Computed values

Calculations on Ca8Mg2Zn (C2/m) with r²SCAN yield a Ca 3d partial density of states at the Fermi level per eV per Ca atom of 0.97 and a Zn 3d partial density of states at the Fermi level per eV per Zn atom of 0.006.
With r²SCAN+rVV10, we obtain for AuPTe2Y4 (#10) a mean imaginary dielectric constant ε₂ due to interband transitions at wavelengths of 800 to 2500 nm of 20.
Calculations on AgAsPd5 (#123) with r²SCAN yield a Vzz(Ag) of 0.37 ×10²¹ V/m², a ηQ(Ag) of 0.00, a Vzz(As) of 0.77 ×10²¹ V/m², a ηQ(As) of 0.00, a magnitude of the As quadrupole coupling constant of 5.75 MHz and a highest pure quadrupole resonance frequency of arsenic of 2.88 MHz.
Calculations on AgAu3Ga2 (#15) with r²SCAN yield a density of electronic states at εF of 0.28 per eV per atom.